Computed values

According to HSE06, the (110) surface plane of zircon scandium vanadate (4.8 Å thick) has an ionization potential (IP) of 8.85 eV. At the r2SCAN level, substitutional Bi on the Sb site (BiSb) (site 4 of 5) in triclinic As1 In7 P1 Sb5 [P1, triclinic] (1 in every 10 substituted) shows a substitution energy of 0.38 eV.